Computed values

NbRh2Pd (P4/mmm) was studied in r²SCAN, where its real part of the dielectric function at 633 nm equals 7.6 and its Im(ε) at 633 nm equals 43. Within r²SCAN+U, CsBaPuO4 (I4mm) is found to have a net magnetization of 0.0 μB per atom. Pd8AuGe2 (Immm) was studied in r²SCAN, where its ρλ along the worst axis equals 17.0 ×10⁻¹⁶ Ω m². Within r²SCAN, SrY4Ag5 (P4/mmm) is found to have an average net Bader charge per Sr atom of 1.26 e, an average net Bader charge per Y atom of 1.60 e and an average net Bader charge per Ag atom of -1.53 e.